Calculated properties

We ran hybrid DFT (HSE06) on Sr on Ga's site in beta-Ga2O3 (space group C2/m) (charge +2, spin 3/2, on the Ga site with 6 O at a mean 2.00 Å, about Cs symmetry, nucleus: Ga with 4 O at 1.83 to 1.92 Å, 4.67 Å from the atom with the most spin, mean of 2 alike) (remark: a lower, rearranged state exists; a state with opposed spins is lower; the ground state is unsure) and found that its net spin on the atom (in its Voronoi cell) is -0.004 electrons, its net s spin on the atom (in its PAW sphere) is -0.003 electrons, its net p spin on the atom (in its PAW sphere) is -0.004 electrons and its net d spin on the atom (in its PAW sphere) is 0.002 electrons.
When a Bi_Nb center in NbSi₂ (space group P6₂22, #180) is calculated with DFT (r2SCAN) (remark: not checked against measurements), the solution energy (against bulk Bi and bulk Nb) is 6.85 eV.
When (100) cleavage with Ni replacing Cu atoms at the fracture plane in Cu (space group Fm3̄m, #225) (3.92 Ni per nm² or 1 per 4 primitive cells of the plane, neutral cell, cut between atomic planes 1.79 Å apart) is calculated with DFT (r2SCAN) (remark: not checked against measurements), the relaxed work of separation (both faces together) is 3.72 J/m².
We ran harmonic transition-state theory on rev-vdW-DF2 on the WSi₂(112) surface reaction SiH₂Cl₂* → SiH₂Cl* + Cl* (tetragonal structure, Si-terminated slab, 14.5 at./nm² of preadsorbed Si) (1.24 nm² cell) (remark: this method missed its lab check on clean surfaces' barriers; the surface itself rearranges; the layer rearranges into a lower form than its reference; the search may have missed a lower arrangement of the layer) and found that its log10 of the backward rate constant in s⁻¹ (300 °C, per site at unit coverages) is -3.6 and its log10 of the reaction probability per collision from the gas (300 °C) is -3.8.
We ran DFT (r2SCAN) on Ti substituting for In, with H added, near the a-HfO₂/a-In₂O₃ interface (3.0 Å into the amorphous In2O3 from interface 1) (remark: one site in one model; its depth differs with its charge; not checked against measurements) and found that its binding energy (positive if bound) relative to a free H atom (Fermi level at the VBM of amorphous In2O3) is 4.72 eV.
We ran HSE06 on r2SCAN geometries on a Zn atom (bonded to 4 O; 2.57 Å from the defect) at interstitial H (charge -1; as a hydroxyl; nearest metals Ga at 2.4 Å, In at 2.4 Å, Ga at 2.5 Å, Zn at 2.6 Å and Ga at 2.7 Å) in amorphous In-Ga-Zn oxide (In:Ga:Zn = 1:4:1) (remark: such values missed their lab check; a learned potential made the glass; metals trap two of the electrons, and in HSE06 such forms are almost never as stable as charge +1) and found that its quadrupole coupling C_Q of ⁶⁷Zn is -16.5 MHz.
When a bilayer of GaSe-type GaInS2 (S-In-Ga-S from the bottom) on PtSe2 midway between AbC AccA and AbC BaaB stacking (sites lettered from the bottom, anions in capitals, strained to a common lattice) is calculated with r2SCAN+rVV10 (remark: not checked against measurements), the energy relative to AbC AccA stacking is 16.72 meV per unit cell, the interlayer spacing between the facing atomic planes is 3.201 Å and the electrostatic potential step (vacuum above minus below) is 454.7 mV.
When Ni(111) substrate under thermal ALD of Ni (Ni(dmap)2 dose, then H₂) (doses: 10 Pa for 2 s then 100 Pa for 10 s, with 5 s purges, dmap: 1-dimethylamino-2-propoxide) is calculated with a mean-field microkinetic model on optB88-vdW//rev-vdW-DF2 (worse than guessing on published processes) (remark: this model missed its lab check; the model has no sink for the precursor's carbon, so any that stays limits growth), the lowest temperature of the ALD window (scanned from 50 to 400 °C) is 225 °C.
When the band of the bend of CH bonded to two C (the 6th highest in wavenumber of 9 such; one mode per cell) at the reacting site after the step N-H* + SiPh(OMe)3 → N-SiPh(OMe)2* + MeOH on β-Si₃N₄(0001) with 6.0 NH₂/nm² and 6.0 NH/nm² (1.5 nm² cell) is calculated with DFT (PBEsol) (remark: not checked against measurements; the product may have lower forms), the infrared intensity (per cell, field normal to the surface) is 0.6 km/mol.
We ran DFT (r2SCAN) on a Zn atom (bonded to 4 O; 2.32 Å from the defect) at interstitial H (charge +1; as a hydroxyl; nearest metals Ga at 2.2 Å, Zn at 2.3 Å, Zn at 2.3 Å, Zn at 2.7 Å and Zn at 2.8 Å) in amorphous indium gallium zinc oxide with an atomic ratio of In:Ga:Zn = 1:3:6 (remark: not checked against measurements; a learned potential made the glass; includes a lasting rearrangement of the glass; without the cell's charged background, about 0.2 eV higher per unit of positive charge; with the core hole its sign may differ) and found that its initial-state Zn 1s binding-energy shift (relative to its element's mean in the defect-free film) is -0.04 eV and its initial-state Zn 1s binding-energy shift (relative to the same atom without the defect) is 0.22 eV.
We ran BEEF-vdW on rev-vdW-DF2 geometries on an ordered monolayer of the carboxylic acid C9H18O2 (R-COOH → RCOO* + H*, R = octyl, H* on a surface anion) on pristine GaN(101̄0) (remark: this kind of calculation missed its lab check) and found that its packing density with the lowest energy per molecule (out of 2.43, 3.04 and 4.06) is 3.04 molecules/nm².
We ran r2SCAN+rVV10//rev-vdW-DF2 on the reaction N2H4* → NH2NH* + H* on Ru(10-15) precovered with 1.2 dmpd per nm² (1.69 nm² cell, dmpd: 2,4-dimethylpentadienyl) (remark: the same calculation in rev-vdW-DF2 missed its lab check on clean surfaces' barriers; the clean surface's cell may differ in width) and found that its energy of the transition state less that on the clean surface, both relative to the gas is 0.35 eV.
We ran DFT (r2SCAN) on Ga segregant at the Al-terminated Cu(111)/α-Al₂O₃(0001) coincidence interface (most stable site, one solute atom per 0.72 nm², matched at 13:4 surface cells, rotated by 13.9°, Al2O3 strained by -4.2% and -4.2%) (remark: an idealized interface, with no sites tried inside the Al2O3) and found that its shortest Ga-O distance from the solute is 1.94 Å, its shortest Ga-Cu distance from the solute is 2.28 Å, its Bader charge of the Ga solute is 1.07 e and its Voronoi volume of the Ga solute is 11.4 Å³.
When a free-standing (001) slab, 1.11 nm thick, of Al₃Hf (space group I4/mmm, #139) (D022 structure, 5 atomic layers, both faces Al-terminated, 300 K, current along [110]) is calculated with RPBE on rescaled r2SCAN geometries (remark: not checked against measurements), the ballistic conductance per width (Fermi level shifted by -0.2 eV) is 6.33 G₀/nm, the ballistic conductance per width (Fermi level shifted by -0.1 eV) is 6.43 G₀/nm, the ballistic conductance per width (Fermi level shifted by +0.1 eV) is 6.68 G₀/nm and the ballistic conductance per width (Fermi level shifted by +0.2 eV) is 6.16 G₀/nm.
When the reaction MoHCp(CO)3* → MoHCp(CO)2* + CO* on Mo(110) precovered with 1.7 (Cp) per nm² (1.75 nm² cell) is calculated with r2SCAN+rVV10//rev-vdW-DF2 (remark: the same calculation in rev-vdW-DF2 missed its lab check on clean surfaces' barriers; an adsorbed state may be short-lived; it may split as it lands; an earlier saddle may be higher), the activation barrier from the adsorbed reactant is 0.04 eV.
We ran DFT (r2SCAN) on an O atom (bonded to 1 In, 1 Ga and 1 Zn; to 2 In, 1 Ga and 1 Zn without the defect; 2.61 Å from the defect) at an O vacancy (charge +2; the missing O was bonded to 4 In; nearest metals In at 2.2 Å, In at 2.4 Å, In at 2.5 Å, In at 2.7 Å and In at 3.6 Å) in amorphous In-Ga-Zn oxide (In:Ga:Zn = 4:1:1) (remark: not checked against measurements; a learned potential made the glass; without the cell's charged background, about 0.2 eV higher per unit of positive charge; with the core hole its sign may differ) and found that its initial-state O 1s binding-energy shift (relative to its element's mean in the defect-free film) is 0.68 eV and its initial-state O 1s binding-energy shift (relative to the same atom without the defect) is -0.12 eV.